Relaxed structures from a DFT study of Ir on W's site at the 1/2⟨111⟩ 71° mixed dislocation in W (Im-3m)

They can include metastable forms and reference structures, such as a clean host or a free molecule. Learned potentials proposed many of the starting structures, and made any amorphous part.

The defect in the dipole's cell (IrW608), relaxed in PBEsol with the first 411 atoms held:
609
Lattice="37.532 0 -0.4553 1.2473 31.2353 0.4388 0 0 8.1959" pbc="T T T"
W 36.922 8.81 -0.157
W 25.342 1.913 -0.13
W 33.29 2.059 -0.055
W 29.279 4.149 -0.1
W 21.42 4.219 -0.142
W 37.208 4.397 -0.07
W 25.363 6.362 -0.116
W 33.159 6.452 -0.11
W 17.566 6.561 -0.118
W 29.231 8.595 -0.12
W 21.526 8.669 -0.101
W 17.797 11.057 -0.054
W 37.399 0.061 0.01
W 13.908 8.953 -0.039
W 6.756 9.249 0.12
W 10.371 11.446 0.058
W 6.653 13.708 0.131
W 2.994 11.273 0.212
W 22.564 31.059 0.244
W 3.523 6.744 0.343
W 30.574 30.956 0.372
W 3.838 2.419 0.469
W 34.691 28.949 0.456
W 7.911 0.322 0.568
W 7.907 4.784 0.565
W 15.943 0.062 0.672
W 20.04 2.066 0.737
W 11.978 2.424 0.666
W 35.546 11.012 0.735
W 27.98 1.911 0.811
W 24.043 4.155 0.781
W 31.907 4.207 0.823
W 16.131 4.413 0.751
W 27.957 6.356 0.797
W 20.171 6.474 0.792
W 35.771 6.537 0.798
W 12.288 6.76 0.789
W 24.091 8.611 0.802
W 31.803 8.641 0.783
W 16.423 8.842 0.838
W 20.313 10.959 0.836
W 35.968 2.169 0.872
W 12.826 11.303 0.92
W 16.62 13.393 0.892
W 16.709 17.959 0.935
W 9.076 9.259 1.008
W 9.16 13.718 0.997
W 12.926 15.843 0.955
W 9.161 18.182 1.005
W 5.337 20.39 1.029
W 12.977 20.359 0.983
W 1.452 22.523 1.033
W 16.852 22.491 0.982
W 9.16 22.655 1.008
W 13.052 24.835 1.013
W 5.264 24.85 1.003
W 1.271 26.945 0.972
W 17.036 26.93 1.043
W 9.16 27.111 1.008
W 5.193 29.272 0.968
W 13.122 29.267 1.047
W 5.451 11.428 1.072
W 1.678 13.475 1.123
W 5.385 15.907 1.051
W 1.591 18.018 1.079
W 21.138 28.942 1.104
W 1.912 8.925 1.174
W 25.244 30.956 1.188
W 2.36 4.516 1.311
W 6.277 6.861 1.318
W 33.258 31.059 1.315
W 2.561 0.18 1.399
W 6.558 2.53 1.437
W 37.383 29.07 1.386
W 10.575 0.283 1.526
W 14.682 2.297 1.61
W 10.719 4.663 1.593
W 22.698 1.971 1.667
W 30.627 1.967 1.747
W 26.66 4.128 1.707
W 18.784 4.309 1.671
W 34.549 4.293 1.742
W 22.768 6.404 1.702
W 30.556 6.389 1.712
W 14.949 6.658 1.708
W 26.66 8.584 1.707
W 18.968 8.748 1.732
W 34.368 8.715 1.682
W 11.452 9.096 1.848
W 15.3 11.17 1.795
W 15.421 15.735 1.838
W 7.911 11.514 1.931
W 11.654 13.638 1.864
W 7.902 15.95 1.929
W 11.69 18.141 1.892
W 15.507 20.279 1.878
W 7.886 20.421 1.924
W 4.017 22.598 1.932
W 11.729 22.629 1.912
W 15.649 24.765 1.923
W 7.863 24.883 1.917
W 3.912 27.032 1.891
W 11.777 27.084 1.933
W 7.839 29.327 1.903
W 4.376 9.074 2.019
W 4.16 13.613 1.998
W 4.102 18.114 1.963
W 15.78 29.173 1.978
W 19.877 31.177 2.043
W 0.517 11.131 2.072
W 27.909 30.916 2.146
W 0.861 6.637 2.158
W 35.952 31.177 2.249
W 5.245 0.282 2.342
W 1.129 2.289 2.257
W 5.096 4.655 2.27
W 9.261 2.533 2.429
W 13.256 0.18 2.469
W 17.369 2.176 2.541
W 9.531 6.867 2.54
W 25.342 1.913 2.602
W 29.279 4.149 2.632
W 21.42 4.219 2.59
W 13.451 4.529 2.555
W 25.363 6.362 2.616
W 33.159 6.452 2.622
W 17.566 6.561 2.614
W 29.231 8.595 2.612
W 21.526 8.669 2.631
W 36.922 8.81 2.575
W 37.399 0.061 2.742
W 33.29 2.059 2.677
W 37.208 4.397 2.662
W 13.908 8.953 2.693
W 17.797 11.057 2.678
W 14.137 13.515 2.74
W 10.371 11.446 2.79
W 10.42 15.925 2.807
W 14.206 18.062 2.78
W 6.628 18.173 2.849
W 10.435 20.409 2.82
W 6.588 22.644 2.835
W 14.294 22.57 2.815
W 2.66 24.786 2.824
W 10.456 24.877 2.831
W 6.541 27.09 2.815
W 2.529 29.18 2.769
W 10.478 29.326 2.844
W 6.756 9.249 2.852
W 2.994 11.273 2.944
W 6.653 13.708 2.863
W 2.88 15.809 2.904
W 2.798 20.323 2.869
W 14.401 27.02 2.856
W 18.451 29.062 2.905
W 22.564 31.059 2.976
W 3.523 6.744 3.075
W 30.574 30.956 3.104
W 3.838 2.419 3.201
W 34.69 28.949 3.188
W 7.911 0.322 3.3
W 7.907 4.784 3.297
W 15.943 0.062 3.404
W 11.978 2.424 3.398
W 27.98 1.911 3.543
W 20.04 2.066 3.469
W 24.043 4.155 3.513
W 16.131 4.413 3.483
W 27.957 6.356 3.529
W 20.171 6.474 3.524
W 35.771 6.537 3.53
W 12.288 6.76 3.521
W 24.091 8.611 3.534
W 31.803 8.641 3.515
W 35.546 11.012 3.467
W 35.968 2.169 3.604
W 31.907 4.207 3.555
W 16.423 8.842 3.57
W 20.313 10.959 3.568
W 16.62 13.393 3.624
W 9.076 9.259 3.741
W 12.826 11.303 3.652
W 9.16 13.718 3.729
W 12.926 15.843 3.687
W 16.709 17.959 3.667
W 9.161 18.182 3.737
W 12.977 20.359 3.715
W 16.852 22.491 3.714
W 9.16 22.655 3.74
W 13.052 24.835 3.745
W 5.264 24.85 3.735
W 1.271 26.945 3.704
W 9.16 27.111 3.74
W 5.193 29.272 3.7
W 5.451 11.428 3.804
W 5.385 15.907 3.783
W 1.591 18.018 3.811
W 5.337 20.39 3.761
W 1.452 22.523 3.765
W 17.036 26.93 3.775
W 21.138 28.942 3.835
W 13.122 29.267 3.779
W 1.912 8.925 3.906
W 1.678 13.475 3.855
W 25.244 30.956 3.92
W 2.36 4.516 4.043
W 6.277 6.861 4.05
W 33.258 31.059 4.047
W 2.561 0.18 4.131
W 37.383 29.07 4.118
W 6.558 2.53 4.169
W 10.576 0.283 4.258
W 14.682 2.297 4.342
W 10.719 4.663 4.325
W 22.698 1.971 4.399
W 26.66 4.128 4.439
W 18.784 4.309 4.403
W 22.768 6.404 4.434
W 30.556 6.389 4.444
W 14.949 6.658 4.44
W 26.66 8.584 4.439
W 34.368 8.715 4.414
W 30.627 1.967 4.479
W 34.549 4.293 4.474
W 18.968 8.748 4.464
W 15.3 11.17 4.526
W 11.452 9.096 4.58
W 11.655 13.638 4.596
W 15.421 15.735 4.57
W 11.69 18.141 4.624
W 15.507 20.279 4.61
W 11.729 22.629 4.644
W 7.863 24.883 4.649
W 3.912 27.032 4.623
W 7.839 29.327 4.635
W 7.911 11.514 4.663
W 4.16 13.613 4.73
W 7.902 15.95 4.661
W 4.102 18.114 4.695
W 7.886 20.421 4.656
W 4.017 22.598 4.664
W 15.649 24.765 4.655
W 11.777 27.084 4.665
W 15.78 29.173 4.71
W 4.376 9.074 4.751
W 0.517 11.131 4.804
W 19.877 31.177 4.775
W 0.861 6.637 4.89
W 27.908 30.916 4.878
W 1.129 2.289 4.989
W 5.096 4.655 5.002
W 35.952 31.177 4.981
W 5.245 0.282 5.074
W 13.256 0.18 5.201
W 9.261 2.533 5.161
W 25.342 1.913 5.334
W 17.369 2.176 5.273
W 21.42 4.219 5.322
W 13.451 4.529 5.287
W 25.363 6.362 5.348
W 17.566 6.561 5.346
W 9.53 6.866 5.272
W 29.231 8.595 5.344
W 36.922 8.81 5.307
W 33.29 2.059 5.409
W 29.279 4.149 5.364
W 37.207 4.397 5.394
W 33.159 6.452 5.354
W 21.526 8.669 5.363
W 13.908 8.953 5.425
W 17.797 11.057 5.41
W 37.399 0.061 5.474
W 10.371 11.446 5.522
W 14.137 13.515 5.472
W 10.42 15.925 5.539
W 14.206 18.062 5.511
W 14.294 22.57 5.547
W 6.541 27.09 5.547
W 2.529 29.18 5.501
W 6.756 9.249 5.584
W 6.653 13.708 5.595
W 2.88 15.809 5.636
W 6.628 18.173 5.581
W 2.798 20.323 5.601
W 10.435 20.409 5.552
W 6.588 22.644 5.567
W 2.66 24.786 5.556
W 10.456 24.877 5.563
W 14.401 27.02 5.588
W 18.451 29.062 5.637
W 10.478 29.326 5.576
W 2.994 11.273 5.676
W 22.564 31.059 5.708
W 3.523 6.744 5.807
W 30.574 30.956 5.836
W 3.838 2.419 5.933
W 34.69 28.949 5.92
W 7.911 0.322 6.032
W 7.907 4.784 6.029
W 15.943 0.062 6.136
W 11.978 2.424 6.13
W 20.04 2.066 6.201
W 24.043 4.155 6.245
W 16.131 4.413 6.215
W 31.803 8.641 6.246
W 35.546 11.012 6.199
W 27.98 1.911 6.275
W 35.968 2.169 6.336
W 31.907 4.207 6.287
W 27.957 6.356 6.261
W 20.171 6.474 6.256
W 35.771 6.537 6.262
W 12.288 6.76 6.253
W 24.091 8.611 6.266
W 16.423 8.842 6.302
W 20.313 10.959 6.3
W 12.826 11.303 6.384
W 16.62 13.393 6.356
W 12.926 15.843 6.419
W 16.709 17.959 6.399
W 12.977 20.359 6.447
W 16.852 22.491 6.446
W 1.271 26.945 6.436
W 5.193 29.272 6.432
W 9.076 9.26 6.472
W 5.451 11.428 6.536
W 9.16 13.718 6.46
W 5.385 15.907 6.515
W 1.591 18.018 6.543
W 9.161 18.182 6.469
W 5.337 20.39 6.493
W 1.452 22.523 6.497
W 9.16 22.655 6.472
W 13.052 24.835 6.477
W 5.264 24.85 6.467
W 17.036 26.93 6.507
W 9.16 27.111 6.472
W 13.122 29.267 6.511
W 1.912 8.925 6.638
W 1.678 13.475 6.587
W 21.138 28.942 6.567
W 25.244 30.956 6.652
W 2.36 4.516 6.775
W 6.277 6.861 6.782
W 33.258 31.059 6.779
W 2.561 0.18 6.863
W 6.558 2.53 6.901
W 37.383 29.07 6.85
W 10.575 0.283 6.99
W 22.698 1.971 7.132
W 14.682 2.297 7.074
W 18.784 4.309 7.135
W 10.719 4.663 7.057
W 34.368 8.715 7.146
W 30.627 1.967 7.211
W 26.66 4.128 7.171
W 34.549 4.293 7.206
W 22.768 6.404 7.166
W 30.556 6.389 7.176
W 14.949 6.658 7.172
W 26.66 8.584 7.171
W 18.968 8.748 7.196
W 11.452 9.096 7.312
W 15.3 11.17 7.259
W 11.654 13.638 7.328
W 15.421 15.735 7.302
W 15.507 20.279 7.342
W 7.911 11.514 7.395
W 7.902 15.95 7.393
W 4.102 18.114 7.427
W 11.69 18.141 7.356
W 7.886 20.421 7.388
W 4.017 22.598 7.396
W 11.729 22.629 7.376
W 15.649 24.765 7.387
W 7.863 24.883 7.381
W 3.912 27.032 7.355
W 11.777 27.084 7.397
W 15.78 29.173 7.442
W 7.839 29.327 7.367
W 4.376 9.074 7.483
W 0.517 11.131 7.536
W 4.16 13.613 7.462
W 19.877 31.177 7.507
W 0.861 6.637 7.622
W 27.909 30.916 7.61
W 1.129 2.289 7.721
W 5.096 4.655 7.734
W 35.952 31.177 7.713
W 5.245 0.282 7.806
W 13.256 0.18 7.933
W 9.261 2.532 7.893
W 17.369 2.176 8.005
W 13.451 4.529 8.019
W 9.531 6.866 8.004
W 14.137 13.515 8.204
W 14.206 18.062 8.244
W 2.529 29.18 8.234
W 10.42 15.925 8.271
W 6.628 18.173 8.313
W 2.798 20.323 8.333
W 10.435 20.409 8.284
W 6.588 22.644 8.299
W 14.294 22.57 8.279
W 2.66 24.786 8.288
W 10.456 24.877 8.295
W 14.401 27.02 8.32
W 6.541 27.09 8.279
W 10.478 29.326 8.308
W 2.88 15.809 8.368
W 18.451 29.062 8.369
W 33.021 10.917 -0.155
W 36.725 13.341 -0.213
W 25.386 10.831 -0.106
W 29.191 13.066 -0.135
W 21.614 13.178 -0.066
W 26.289 24.359 0.181
W 22.37 26.709 0.159
W 26.559 28.705 0.286
W 30.724 26.583 0.444
W 35.302 20.108 0.644
W 34.958 24.603 0.556
W 35.433 15.554 0.69
W 31.657 17.63 0.72
W 31.441 22.159 0.699
W 27.934 10.818 0.79
W 24.13 13.097 0.822
W 31.718 13.123 0.751
W 27.919 15.291 0.785
W 24.17 17.605 0.846
Ir 27.909 19.677 0.782
W 20.399 15.504 0.875
W 20.522 20.07 0.917
W 24.373 22.138 0.861
W 20.873 24.582 1.005
W 25.101 26.575 1.122
W 29.262 28.707 1.277
W 29.541 24.366 1.389
W 33.459 26.722 1.403
W 37.804 20.227 1.524
W 33.907 22.315 1.543
W 37.58 24.701 1.461
W 34.229 13.222 1.635
W 37.92 15.685 1.57
W 34.142 17.763 1.593
W 30.482 10.849 1.685
W 22.844 10.881 1.73
W 26.66 13.057 1.709
W 30.435 15.332 1.662
W 26.646 17.496 1.727
W 30.391 19.815 1.655
W 26.734 21.996 1.703
W 19.111 13.28 1.778
W 22.894 15.397 1.757
W 19.202 17.846 1.821
W 22.998 19.935 1.791
W 19.399 22.397 1.875
W 23.531 24.477 1.925
W 19.689 26.826 1.963
W 23.843 28.813 2.048
W 27.912 26.453 2.149
W 31.981 28.82 2.245
W 36.144 26.841 2.329
W 36.43 22.429 2.418
W 32.293 24.492 2.37
W 36.725 13.341 2.519
W 32.939 15.431 2.542
W 36.627 17.898 2.473
W 32.829 19.968 2.509
W 25.385 10.83 2.626
W 33.022 10.916 2.578
W 29.191 13.067 2.597
W 25.395 15.304 2.644
W 29.156 17.553 2.564
W 25.476 19.791 2.627
W 29.064 21.959 2.586
W 21.614 13.177 2.666
W 17.91 15.62 2.722
W 21.687 17.724 2.703
W 21.916 22.286 2.749
W 18.024 20.183 2.768
W 18.255 24.678 2.831
W 26.289 24.383 2.914
W 22.371 26.71 2.892
W 26.56 28.706 3.018
W 30.721 26.581 3.174
W 34.957 24.602 3.289
W 35.431 15.555 3.421
W 31.657 17.628 3.449
W 35.3 20.108 3.377
W 31.438 22.169 3.432
W 27.934 10.819 3.521
W 31.718 13.125 3.483
W 27.919 15.291 3.516
W 27.914 19.727 3.523
W 24.132 13.101 3.555
W 20.401 15.505 3.607
W 24.169 17.605 3.579
W 20.522 20.07 3.649
W 24.375 22.14 3.589
W 20.872 24.58 3.737
W 25.104 26.576 3.858
W 29.261 28.708 4.008
W 29.527 24.367 4.119
W 33.458 26.721 4.134
W 37.58 24.701 4.193
W 37.92 15.685 4.302
W 34.14 17.765 4.325
W 37.805 20.227 4.257
W 33.905 22.313 4.275
W 30.482 10.85 4.417
W 26.659 13.056 4.443
W 34.228 13.222 4.367
W 30.431 15.341 4.388
W 26.663 17.525 4.447
W 30.364 19.809 4.379
W 26.747 21.976 4.435
W 22.843 10.881 4.462
W 19.112 13.28 4.511
W 22.894 15.396 4.49
W 23.005 19.936 4.516
W 19.203 17.847 4.553
W 19.4 22.397 4.607
W 23.535 24.48 4.656
W 19.69 26.826 4.694
W 23.842 28.814 4.78
W 27.913 26.454 4.881
W 31.981 28.819 4.977
W 36.428 22.428 5.149
W 32.294 24.495 5.104
W 36.143 26.841 5.062
W 36.625 17.898 5.205
W 32.816 19.966 5.244
W 33.022 10.916 5.309
W 29.192 13.065 5.327
W 36.725 13.342 5.251
W 32.94 15.43 5.274
W 29.165 17.534 5.315
W 29.063 21.986 5.328
W 25.386 10.831 5.358
W 21.615 13.179 5.398
W 25.405 15.323 5.377
W 21.686 17.725 5.435
W 25.455 19.792 5.382
W 17.911 15.62 5.454
W 18.024 20.183 5.499
W 21.917 22.286 5.481
W 26.305 24.361 5.647
W 18.255 24.678 5.563
W 22.371 26.709 5.624
W 26.56 28.706 5.751
W 30.722 26.583 5.903
W 34.958 24.602 6.02
W 35.302 20.108 6.108
W 31.716 13.127 6.213
W 27.919 15.291 6.249
W 35.431 15.555 6.154
W 31.657 17.63 6.182
W 27.905 19.726 6.238
W 31.439 22.162 6.167
W 27.934 10.819 6.254
W 24.13 13.099 6.286
W 20.401 15.505 6.339
W 24.169 17.602 6.312
W 24.376 22.149 6.324
W 20.524 20.07 6.38
W 20.873 24.581 6.468
W 25.104 26.573 6.587
W 29.261 28.708 6.741
W 29.545 24.387 6.852
W 37.581 24.701 6.925
W 33.458 26.722 6.866
W 37.92 15.685 7.034
W 37.805 20.227 6.988
W 33.905 22.313 7.007
W 30.483 10.848 7.148
W 34.229 13.22 7.099
W 30.441 15.321 7.122
W 34.139 17.764 7.057
W 30.343 19.808 7.134
W 22.843 10.881 7.194
W 26.659 13.058 7.173
W 19.111 13.28 7.242
W 22.896 15.397 7.222
W 26.671 17.543 7.198
W 26.747 21.947 7.178
W 19.201 17.847 7.284
W 22.992 19.939 7.251
W 19.398 22.397 7.338
W 23.536 24.477 7.39
W 19.69 26.826 7.427
W 23.842 28.815 7.513
W 27.912 26.452 7.614
W 31.98 28.819 7.71
W 32.298 24.493 7.835
W 36.144 26.841 7.793
W 36.626 17.897 7.937
W 36.429 22.429 7.881
W 32.94 15.431 8.007
W 29.182 17.505 8.036
W 32.823 19.964 7.969
W 25.401 15.315 8.103
W 25.428 19.797 8.106
W 29.075 22.007 8.061
W 17.911 15.62 8.186
W 21.684 17.724 8.167
W 18.026 20.183 8.231
W 21.914 22.288 8.213
W 18.255 24.678 8.295
